DFT results

Compound  System  Method  Remark  Result
Pca2₁ ZrO₂ with Al on 12.5% and Nb on 12.5% of the cation sites  cell and ions relaxed to zero stress, single Zr₂₄Al₄Nb₄O₆₄ SQS cell  r2SCAN+rVV10  -  average clamped static dielectric constant 27.8; static dielectric constant along the long a axis at fixed strain 20.1; static dielectric constant along b at fixed strain 30.3; static k value along the polar c axis at fixed strain 33.0
polar orthorhombic (Pca21) ZrO2 with Nd on 6.25% of the cation sites and compensating vacancies on 1.56% of the O sites  stress-free, one quasi-random Zr30Nd2O63 cell  r2SCAN+rVV10  -  average clamped static dielectric constant 25.8; static dielectric constant along the long a axis at fixed strain 21.8; static dielectric constant along b at fixed strain 26.9; static k value along the polar c axis at fixed strain 28.9
tetragonal (P42/nmc) Hf0.5Zr0.5O2 with Be on 3.12% of the cation sites and compensating vacancies on 1.56% of the O sites  stress-free, one quasi-random Zr16Hf15BeO63 cell  DFT (PBEsol)  the same calculation in r2SCAN+rVV10 missed its lab check; the tetragonal cell is distorted, and is tetragonal only on average; the cell is held, and may deform if free  average clamped static dielectric constant 41.5; smallest principal static relative permittivity, strain-clamped 20.9; middle principal static relative permittivity at fixed strain 47.2; largest principal static relative permittivity ε^S 56.6
monoclinic (P21/c) HfO2 with Al on 3.12% of the cation sites and Nb on 3.12% of the cation sites  stress-free, one quasi-random Hf30AlNbO64 cell  r2SCAN+rVV10  -  average clamped static dielectric constant 17.8; smallest principal static relative permittivity, strain-clamped 14.6; middle principal static relative permittivity at fixed strain 18.6; largest principal static relative permittivity ε^S 20.3
Pca2₁ Hf₀.₅Zr₀.₅O₂ with 6.25% Al on cation sites, compensated by vacancies on 1.56% of O sites  (111) thin film under 0% biaxial strain, one quasirandom Hf₁₅Zr₁₅Al₂O₆₃ supercell  DFT (r2SCAN)  not checked against measurements  average clamped static dielectric constant 25.8; static dielectric constant perpendicular to the film plane at constant strain 26.6; direction-averaged optical permittivity 4.76; static dielectric constant along the long a axis at fixed strain 20.4; static dielectric constant along b at fixed strain 26.8; static k value along the polar c axis at fixed strain 30.1
tetragonal Hf₀.₇₅Zr₀.₂₅O₂ (P42/nmc) whose O sites are 3.12% vacant, uncompensated  cell and ions relaxed to zero stress, single Hf₂₄Zr₈O₆₂ SQS cell  DFT (r2SCAN)  the same calculation in r2SCAN+rVV10 missed its lab check; functionals disagree widely  average clamped static dielectric constant 98.7; smallest principal static relative permittivity, strain-clamped 17.9; middle principal static relative permittivity at fixed strain 137.9; largest principal static relative permittivity ε^S 140.5
Pca2₁ HfO₂ with Gd on 6.25% and Ta on 6.25% of the cation sites  cell and ions relaxed to zero stress, single Hf₂₈Gd₂Ta₂O₆₄ SQS cell  r2SCAN+rVV10  -  average clamped static dielectric constant 21.9; static dielectric constant along the long a axis at fixed strain 19.4; static dielectric constant along b at fixed strain 24.0; static k value along the polar c axis at fixed strain 22.2
polar o-phase HfO₂ with Ce replacing 6.25% of the cations plane by plane, in adjacent cation planes normal to its b axis  Hf₃₀Ce₂O₆₄ periodic cell, no epitaxial constraint, relaxed lattice  DFT (PBEsol)  -  average clamped static dielectric constant 23.6; static dielectric constant along the long a axis at fixed strain 21.0; static dielectric constant along b at fixed strain 25.8; static k value along the polar c axis at fixed strain 24.1
tetragonal ZrO₂ (P42/nmc) whose cation sites are 6.25% Y and 6.25% Sc and whose O sites are 3.12% vacant for charge compensation  cell and ions relaxed to zero stress, single Zr₂₈Y₂Sc₂O₆₂ SQS cell  DFT (PBEsol)  the same calculation in r2SCAN+rVV10 missed its lab check  average clamped static dielectric constant 36.6; smallest principal static relative permittivity, strain-clamped 27.9; middle principal static relative permittivity at fixed strain 34.7; largest principal static relative permittivity ε^S 47.2
lanthanum-doped TiO₂ anatase with interstitial lithium (1 La in place of Ti and 1 Li_int in 8 formula units)  minimum-energy configuration among those examined, no residual stress, sp. gr. P1, anatase parent-cell axes (a ≤ b), monodomain at constant strain and 0 K  r2SCAN+rVV10 with PBEsol's Born charges and ε∞  this method missed its lab check; the cell is polar, so this may be a frozen ferroelectric's response  isotropic average of the static dielectric tensor 34.8; static dielectric tensor component ε_aa 31.8; ε_b(0) 49.1; static dielectric tensor component ε_cc 23.6
gadolinium-doped tetragonal HfO₂ (space group P42/nmc) with Gd on 6.25% of its cation sites and compensating vacancies on 1.56% of its O sites  -2% biaxial strain relative to the polar phase's (001) plane, lowest-energy orientation for this phase, one Hf₃₀Gd₂O₆₃ SQS cell  r2SCAN+rVV10  this method missed its lab check; functionals disagree widely  average clamped static dielectric constant 39.4; clamped out-of-plane static dielectric constant with the c axis lying in the film plane 46.4; smallest principal static relative permittivity, strain-clamped 20.7; middle principal static relative permittivity at fixed strain 38.6; largest principal static relative permittivity ε^S 59.0
magnesium-doped tetragonal ZrO₂ (space group P42/nmc) with Mg on 9.38% of its cation sites and compensating vacancies on 4.69% of its O sites  cell and ions relaxed to zero stress, single Zr₂₉Mg₃O₆₁ SQS cell  DFT (LDA)  the same calculation in r2SCAN+rVV10 missed its lab check  average clamped static dielectric constant 33.1; smallest principal static relative permittivity, strain-clamped 22.9; middle principal static relative permittivity at fixed strain 36.4; largest principal static relative permittivity ε^S 40.0
ZrO₂:Co (6.25 cat%) in the monoclinic P21/c phase with compensating V_O on 3.12% of sites  cell and ions relaxed to zero stress, single Zr₃₀Co₂O₆₂ SQS cell  hybrid DFT (HSE06)  -  average clamped static dielectric constant 18.8; smallest principal static relative permittivity, strain-clamped 16.2; middle principal static relative permittivity at fixed strain 19.7; largest principal static relative permittivity ε^S 20.6
tetragonal (P42/nmc) Hf0.5Zr0.5O2 with Sn on 37.5% of the cation sites  stress-free, one quasi-random Sn12Hf10Zr10O64 cell  r2SCAN+rVV10  this method missed its lab check; the tetragonal cell is distorted, and is tetragonal only on average; the cell is held, and may deform if free; linear only in small fields  average clamped static dielectric constant 43.1; smallest principal static relative permittivity, strain-clamped 15.6; middle principal static relative permittivity at fixed strain 48.3; largest principal static relative permittivity ε^S 65.6
tetragonal (P42/nmc) ZrO2 with Ce on 6.25% of the cation sites, with the dopants filling adjacent cation planes in turn, normal to the polar phase's b axis  stress-free, Zr30Ce2O64 cell  hybrid DFT (HSE06)  the same calculation in r2SCAN+rVV10 missed its lab check  average clamped static dielectric constant 52.4; smallest principal static relative permittivity, strain-clamped 19.4; middle principal static relative permittivity at fixed strain 68.2; largest principal static relative permittivity ε^S 69.5
cadmium-doped tetragonal HfO₂ (space group P42/nmc) with Cd on 9.38% of its cation sites and compensating vacancies on 4.69% of its O sites  cell and ions relaxed to zero stress, single Hf₂₉Cd₃O₆₁ SQS cell  hybrid DFT (HSE06)  the same calculation in r2SCAN+rVV10 missed its lab check; the tetragonal cell is distorted, and is tetragonal only on average; linear only in small fields  average clamped static dielectric constant 35.1; smallest principal static relative permittivity, strain-clamped 24.7; middle principal static relative permittivity at fixed strain 32.3; largest principal static relative permittivity ε^S 48.4